Simulation summary

3C-SiC in F-43m, (110) surface, 7.7 Å film, hydrogen-capped | PET-OMAD-S+D3(BJ) (machine-learned potential) | surface energy referenced to the bulk and molecular H₂ 0.295 J m⁻²
4H-Ge in P63/mmc, (0001) surface, 6.6 Å film, hydrogen-capped | DFT-LDA (remark: doubtful: it includes the strain energy of another functional's geometry) | surface energy referenced to the bulk and molecular H₂ 0.206 J m⁻²
ordered Si₀.₅Ge₀.₅ in C2/c, (001)-oriented surface, 13.9 Å thick hydrogen-passivated film | r2SCAN meta-GGA (remark: doubtful: it includes the strain energy of another functional's geometry) | surface energy referenced to the bulk and molecular H₂ 0.577 J m⁻²